the aqueous cleavage of the Si-As bond of SiH2(OH)-AsH2 (a cluster model of arsenic-doped silicon) by water (helped by NH3), 3 further explicit waters, etchant at 1 mol/L, associative path by LC-ωPBE-D3(BJ)/SMD//B3LYP-D4 (remark: this method missed its lab check) → ΔG‡ at 25 °C (maximum rise in G from the reactants or any prior minimum) 46.6 kJ/mol, base-10 logarithm of the per-bond Eyring rate in s⁻¹ at 25 °C and an etchant concentration of 1 mol L⁻¹ 4.6
H2O2-mediated cleavage of the Nb–N bond in aqueous solution (O–O bond preserved, oxidised niobium nitride surface modelled as a NbO(OH)2-NHNbO(OH)2 cluster), 3 additional explicit waters, etchant concentration 1 mol/L, via initial coordination of the entering group to the metal by ωB97M-V/C-PCM//B3LYP-D4 (remark: this method missed its lab check; the metal has fewer neighbors than in many solids, so may react far more easily than its film; the metal may hold too few waters; ωB97M-V's barriers on metals are below measured ones; forms with a further bridge, which can be much lower, were left out) → ΔG‡ at 25 °C (maximum rise in G from the reactants or any prior minimum) 4.9 kJ/mol, base-10 logarithm of the per-bond Eyring rate in s⁻¹ at 25 °C and an etchant concentration of 1 mol L⁻¹ 11.9